Simulation summary

Q: What does r²SCAN give for NbNiAs2 (Pnma)?
A: The maximum phonon energy is 36 meV.

Task: estimate the PBEsol + SOC result for LaMg2AuSn (I4mm).
Answer: maximum phonon energy 36 meV

Q: What does r²SCAN give for NiAs-type PtSb (P63/mmc)?
A: The maximum phonon energy is 24 meV.

Q: What does PBEsol + SOC give for Ba2IrO3 (Immm)?
A: The maximum phonon energy is 100 meV.

Q: What does PBEsol + SOC give for ScPtIn (P-62m)?
A: The maximum phonon energy is 29 meV.

Q: What does r²SCAN give for Y2Ga2Te (R-3m)?
A: The maximum phonon energy is 31 meV.

Q: What does PBEsol give for Zr3P (P42/n)?
A: The maximum phonon energy is 42 meV.

Task: estimate the r²SCAN result for Co2Al2Ge (P-3m1).
Answer: maximum phonon energy 50 meV

Q: What does r²SCAN give for Rh2Al5 (P63/mmc)?
A: The maximum phonon energy is 56 meV.

Task: estimate the PBEsol + SOC result for InTe (Fm-3m).
Answer: maximum phonon energy 15 meV

Task: estimate the PBEsol + SOC result for TiTa5Ir2 (P-4m2).
Answer: maximum phonon energy 43 meV

Task: estimate the r²SCAN result for Ca2IrPdZn (Imm2).
Answer: maximum phonon energy 30 meV